## amorphous multicomponent oxide with In, Ga and Zn cations in a mole ratio of 1:4:1, O atom (bonded to 1 In and 2 Ga; 3.44 Å from the defect) at interstitial H (charge -1; as a hydroxyl; nearest metals Ga at 2.5 Å, Ga at 2.7 Å, In at 2.7 Å, In at 2.7 Å and Zn at 2.8 Å)
LAK on r2SCAN geometries results
remark: such values missed their lab check; a learned potential made the glass; metals trap two of the electrons, and in HSE06 such forms are almost never as stable as charge +1; includes a lasting rearrangement of the glass
¹⁷O C_Q: 4.06 MHz

## amorphous multicomponent oxide with In, Ga and Zn cations in a mole ratio of 10:1:1, O atom (neighbours Ga at 1.88 Å (which has 5 O), Zn at 1.93 Å (4 O), In at 2.13 Å (5 O); 1.88 Å from the defect) at an O vacancy (charge +2; the missing O was bonded to 2 In and 1 Zn; nearest metals Zn at 2.2 Å, In at 2.3 Å, In at 2.9 Å, Ga at 3.0 Å and In at 3.6 Å)
r2SCAN results
remark: such values missed their lab check; a learned potential made the glass
¹⁷O C_Q: 3.66 MHz
asymmetry parameter of the nuclear quadrupole interaction: 0.47

## amorphous ternary oxide containing indium and gallium in a mole ratio of 1 to 5, O atom (bonded to 3 Ga; 3.13 Å from the defect) at an O vacancy (charge +2; the missing O was bonded to 3 Ga; nearest metals Ga at 2.1 Å, Ga at 2.4 Å, Ga at 3.0 Å, Ga at 3.1 Å and Ga at 3.6 Å)
LAK on r2SCAN geometries results
remark: such values missed their lab check; a learned potential made the glass; includes a lasting rearrangement of the glass
¹⁷O C_Q: -5.22 MHz

## amorphous ternary oxide containing gallium and zinc in a mole ratio of 1 to 2, O atom (bonded to 2 Ga and 1 Zn at 1.86 to 2.10 Å), defect-free, quenched sample 6
r2SCAN with semicore states results
remark: such values missed their lab check; a learned potential made the glass
¹⁷O C_Q: 6.24 MHz

## amorphous multicomponent oxide with In, Ga and Zn cations in a mole ratio of 1:2:1, O atom (bonded to 2 Ga and 1 Zn at 1.80 to 1.94 Å), defect-free, quenched sample 5
LAK on r2SCAN geometries results
remark: such values missed their lab check; a learned potential made the glass
¹⁷O C_Q: 4.57 MHz

## amorphous Ga-Zn oxide (Ga:Zn = 1:1), O atom (bonded to 2 Ga and 1 Zn; 2.47 Å from the defect) at an O vacancy holding two H (charge 0; as two H on metals; the missing O was bonded to 2 Ga and 1 Zn; nearest metals Ga at 1.8 Å, Ga at 1.9 Å, Zn at 2.4 Å, Zn at 2.6 Å and Ga at 3.4 Å)
HSE06 on r2SCAN geometries results
remark: such values missed their lab check; a learned potential made the glass; includes a lasting rearrangement of the glass
¹⁷O C_Q: 4.41 MHz

## amorphous multicomponent oxide with In, Ga and Zn cations in a mole ratio of 5:1:6, O atom (bonded to 2 In and 2 Zn at 1.99 to 2.21 Å), defect-free, quenched sample 5
LAK on r2SCAN geometries results
remark: such values missed their lab check; a learned potential made the glass
¹⁷O C_Q: -1.68 MHz

## amorphous ternary oxide containing indium and gallium in a mole ratio of 1 to 1, O atom (bonded to 2 In and 1 Ga; to 3 In and 1 Ga without the defect; 2.77 Å from the defect) at interstitial H (charge -1; as a hydroxyl; nearest metals Ga at 2.3 Å, Ga at 2.6 Å, In at 2.6 Å, In at 2.9 Å and Ga at 3.1 Å)
LAK on r2SCAN geometries results
remark: such values missed their lab check; a learned potential made the glass; metals trap two of the electrons, and in HSE06 such forms are almost never as stable as charge +1; includes a lasting rearrangement of the glass
¹⁷O C_Q: 3.68 MHz

## amorphous Ga-Zn oxide (Ga:Zn = 5:1), O atom (bonded to 3 Ga; to 4 Ga without the defect; 2.64 Å from the defect) at an O vacancy with one H 2.8 Å away (charge -1; as H on metal; the missing O was bonded to 3 Ga; the metals nearest to the vacant site are Ga at 1.5 Å, Ga at 1.6 Å, Ga at 2.3 Å, Ga at 2.9 Å and Ga at 3.1 Å)
r2SCAN results
remark: such values missed their lab check; a learned potential made the glass; metals trap two of the electrons
¹⁷O C_Q: 3.36 MHz
asymmetry parameter of the nuclear quadrupole interaction: 0.54

## amorphous In2O3, O atom (bonded to 4 In; 3.24 Å from the defect) at interstitial H (charge +1; as a hydroxyl; nearest metals In at 2.7 Å, In at 2.7 Å, In at 2.7 Å, In at 3.2 Å and In at 3.8 Å)
r2SCAN results
remark: such values missed their lab check; a learned potential made the glass; the structure isn't a minimum in HSE06
¹⁷O C_Q: 1.57 MHz
asymmetry parameter of the nuclear quadrupole interaction: 0.07

## amorphous ternary oxide containing indium and gallium in a mole ratio of 1 to 2, O atom (bonded to 3 Ga; 3.18 Å from the defect) at interstitial H (charge +1; as a hydroxyl; nearest metals Ga at 2.2 Å, Ga at 2.4 Å, Ga at 2.5 Å, In at 2.9 Å and Ga at 3.3 Å)
HSE06 on r2SCAN geometries results
remark: such values missed their lab check; a learned potential made the glass
¹⁷O C_Q: 5.14 MHz

## amorphous InGaZnO4 of low density (4.75 g/cm³), O atom (bonded to 1 In and 2 Zn; 2.72 Å from the defect) at an O vacancy with one H 4.1 Å away (charge +1; as H on metal; the missing O was bonded to 2 Ga and 1 Zn; the metals nearest to the vacant site are Zn at 2.0 Å, Ga at 2.5 Å, Ga at 3.3 Å, In at 3.6 Å and In at 3.7 Å)
r2SCAN results
remark: such values missed their lab check; a learned potential made the glass; includes a lasting rearrangement of the glass
¹⁷O C_Q: 5.48 MHz
asymmetry parameter of the nuclear quadrupole interaction: 0.04

## amorphous In-Ga-Zn oxide (In:Ga:Zn = 3:2:1), O atom (bonded to 2 Ga and 1 Zn; 3.69 Å from the defect) at interstitial H (charge +1; as a hydroxyl; nearest metals Ga at 2.5 Å, In at 2.7 Å, Zn at 2.8 Å, Ga at 3.1 Å and In at 3.1 Å)
LAK on r2SCAN geometries results
remark: such values missed their lab check; a learned potential made the glass; includes a lasting rearrangement of the glass
¹⁷O C_Q: 4.26 MHz

## amorphous ternary oxide containing indium and zinc in a mole ratio of 1 to 2, O atom (bonded to 1 In and 3 Zn at 1.95 to 2.28 Å), defect-free, quenched sample 3
r2SCAN with semicore states results
remark: such values missed their lab check; a learned potential made the glass
¹⁷O C_Q: 3.51 MHz

## amorphous multicomponent oxide with In, Ga and Zn cations in a mole ratio of 4:1:1, O atom (bonded to 4 In; 3.11 Å from the defect) at an O vacancy (charge +2; the missing O was bonded to 4 In; nearest metals In at 2.2 Å, In at 2.5 Å, In at 2.5 Å, In at 2.6 Å and In at 3.1 Å)
HSE06 on r2SCAN geometries results
remark: such values missed their lab check; a learned potential made the glass
¹⁷O C_Q: 2.72 MHz

## amorphous multicomponent oxide with In, Ga and Zn cations in a mole ratio of 5:1:3, O atom (bonded to 2 In and 2 Zn at 1.99 to 2.19 Å), defect-free, quenched sample 6
r2SCAN with semicore states results
remark: such values missed their lab check; a learned potential made the glass
¹⁷O C_Q: 3.38 MHz

## amorphous multicomponent oxide with In, Ga and Zn cations in a mole ratio of 2:3:1, O atom (bonded to 1 In and 2 Ga at 1.83 to 2.12 Å), defect-free, quenched sample 7
LAK on r2SCAN geometries results
remark: such values missed their lab check; a learned potential made the glass
¹⁷O C_Q: 5.02 MHz

## amorphous Ga2O3, O atom (bonded to 4 Ga; 3.25 Å from the defect) at an O vacancy holding one H (charge -1; as H on metal; the missing O was bonded to 3 Ga; nearest metals Ga at 2.0 Å, Ga at 2.0 Å, Ga at 2.6 Å, Ga at 2.7 Å and Ga at 3.0 Å)
r2SCAN results
remark: such values missed their lab check; a learned potential made the glass; metals trap two of the electrons
¹⁷O C_Q: 2.43 MHz
asymmetry parameter of the nuclear quadrupole interaction: 0.88

## amorphous In-Ga-Zn oxide (In:Ga:Zn = 3:1:1), O atom (bonded to 4 In; 3.92 Å from the defect) at an O vacancy holding two H (charge +2; as one H on metal and a hydroxyl; the missing O was bonded to 2 In and 1 Ga; nearest metals Ga at 1.7 Å, In at 2.3 Å, In at 2.9 Å, In at 3.3 Å and Zn at 3.4 Å)
r2SCAN results
remark: such values missed their lab check; a learned potential made the glass; includes a lasting rearrangement of the glass
¹⁷O C_Q: -1.86 MHz
asymmetry parameter of the nuclear quadrupole interaction: 0.49

## amorphous In-Zn oxide (In:Zn = 5:1), O atom (bonded to 4 In; 2.62 Å from the defect) at interstitial H (charge -1; as H on metal; nearest metals In at 1.9 Å, In at 2.0 Å, In at 2.8 Å, Zn at 3.0 Å and In at 3.2 Å)
r2SCAN results
remark: such values missed their lab check; a learned potential made the glass; usually not the lowest form at this charge; includes a lasting rearrangement of the glass
¹⁷O C_Q: 2.64 MHz
asymmetry parameter of the nuclear quadrupole interaction: 0.49

## amorphous In-Ga-Zn oxide (In:Ga:Zn = 2:1:2), O atom (bonded to 3 In; 2.09 Å from the defect) at interstitial H (charge +1; as a hydroxyl; nearest metals Zn at 2.5 Å, Zn at 2.6 Å, In at 2.8 Å, In at 2.8 Å and In at 3.2 Å)
LAK on r2SCAN geometries results
remark: such values missed their lab check; a learned potential made the glass; includes a lasting rearrangement of the glass
¹⁷O C_Q: 3.81 MHz

## amorphous multicomponent oxide with In, Ga and Zn cations in a mole ratio of 2:1:3, O atom (bonded to 4 Zn at 1.98 to 2.10 Å), defect-free, quenched sample 4
LAK on r2SCAN geometries results
remark: such values missed their lab check; a learned potential made the glass
¹⁷O C_Q: -3.16 MHz

## amorphous In-Zn oxide (In:Zn = 1:1), O atom (bonded to 3 In and 1 Zn; 3.86 Å from the defect) at an O vacancy with one H 2.3 Å away (charge -1; as H on metal; the missing O was bonded to 1 In and 3 Zn; the metals nearest to the vacant site are In at 1.9 Å, Zn at 2.0 Å, Zn at 2.2 Å, Zn at 2.2 Å and In at 3.0 Å)
LAK on r2SCAN geometries results
remark: such values missed their lab check; a learned potential made the glass; it may ionize in a larger cell; metals trap two of the electrons, and in HSE06 such forms are almost never as stable as charge +1
¹⁷O C_Q: -2.93 MHz

## amorphous multicomponent oxide with In, Ga and Zn cations in a mole ratio of 1:3:2, O atom (bonded to 1 In, 1 Ga and 2 Zn; 3.05 Å from the defect) at an O vacancy (charge +2; the missing O was bonded to 1 In, 1 Ga and 2 Zn; nearest metals Ga at 2.0 Å, Zn at 2.1 Å, Zn at 2.5 Å, In at 2.7 Å and Ga at 3.5 Å)
HSE06 on r2SCAN geometries results
remark: such values missed their lab check; a learned potential made the glass; includes a lasting rearrangement of the glass; the sign means little, as η is near 1
¹⁷O C_Q: 2.69 MHz

## amorphous multicomponent oxide with In, Ga and Zn cations in a mole ratio of 1:1:2, O atom (bonded to 1 In, 1 Ga and 1 Zn at 1.82 to 2.12 Å), defect-free, quenched sample 7
r2SCAN with semicore states results
remark: such values missed their lab check; a learned potential made the glass
¹⁷O C_Q: 5.38 MHz

## amorphous In-Ga oxide (In:Ga = 2:1), O atom (bonded to 2 In and 1 Ga; 2.77 Å from the defect) at two interstitial H from a split H2 (charge 0; as one H on metal and a hydroxyl; the metals nearest to either H are In at 1.7 Å, Ga at 2.5 Å, In at 2.7 Å, In at 2.8 Å and In at 3.0 Å)
LAK on r2SCAN geometries results
remark: such values missed their lab check; a learned potential made the glass
¹⁷O C_Q: 4.25 MHz

## amorphous multicomponent oxide with In, Ga and Zn cations in a mole ratio of 1:3:6, O atom (bonded to 1 In, 1 Ga and 2 Zn; 2.94 Å from the defect) at interstitial H (charge +1; as a hydroxyl; nearest metals Zn at 2.3 Å, Zn at 2.4 Å, Ga at 2.5 Å, Zn at 2.6 Å and Ga at 2.7 Å)
HSE06 on r2SCAN geometries results
remark: such values missed their lab check; a learned potential made the glass; the sign means little, as η is near 1
¹⁷O C_Q: -2.94 MHz

## amorphous ternary oxide containing gallium and zinc in a mole ratio of 2 to 1, O atom (bonded to 2 Ga and 1 Zn; 2.66 Å from the defect) at an O vacancy holding one H (charge +1; as H on metal; the missing O was bonded to 2 Ga and 2 Zn; nearest metals Ga at 2.2 Å, Zn at 2.4 Å, Ga at 2.4 Å, Zn at 2.6 Å and Ga at 3.5 Å)
LAK on r2SCAN geometries results
remark: such values missed their lab check; a learned potential made the glass
¹⁷O C_Q: 5.22 MHz

## amorphous ternary oxide containing indium and zinc in a mole ratio of 1 to 5, O atom (bonded to 1 In and 4 Zn at 2.00 to 2.17 Å), defect-free, quenched sample 3
LAK on r2SCAN geometries results
remark: such values missed their lab check; a learned potential made the glass; the sign means little, as η is near 1
¹⁷O C_Q: -2.05 MHz

## amorphous ternary oxide containing indium and zinc in a mole ratio of 2 to 1, O atom (bonded to 4 In; 2.94 Å from the defect) at an O vacancy holding two H (charge 0; as two H on metals; the missing O was bonded to 1 In and 2 Zn; nearest metals Zn at 2.0 Å, In at 2.1 Å, Zn at 2.3 Å, In at 3.4 Å and In at 3.4 Å)
HSE06 on r2SCAN geometries results
remark: such values missed their lab check; a learned potential made the glass
¹⁷O C_Q: 2.36 MHz

## amorphous In-Ga-Zn oxide (In:Ga:Zn = 3:1:2), O atom (bonded to 3 In and 1 Zn; 3.95 Å from the defect) at interstitial H (charge +1; as a hydroxyl; nearest metals Zn at 2.4 Å, Zn at 2.5 Å, Zn at 2.7 Å, Zn at 2.8 Å and Ga at 3.1 Å)
r2SCAN results
remark: such values missed their lab check; a learned potential made the glass
¹⁷O C_Q: -1.85 MHz
asymmetry parameter of the nuclear quadrupole interaction: 0.28